Computed values

## Hf$_2$CrPd (space group P4/mmm)
r²SCAN results
magnitude of e²qQ/h at the Cr site: 11.1 MHz
highest pure quadrupole resonance frequency of chromium: 5.54 MHz
main component V$_{zz}$ of the EFG tensor at Pd: -7.97 ×10²¹ V/m²
asymmetry parameter of the electric field gradient at Pd: 0.00
magnitude of e²qQ/h at the Pd site: 127 MHz
highest pure quadrupole resonance frequency of palladium: 38.2 MHz

## CaAgP (space group F$\bar{4}$3m)
r²SCAN results
d$_{NN}$(Ag–P): 2.79 Å
d$_{NN}$(Ca–P): 2.79 Å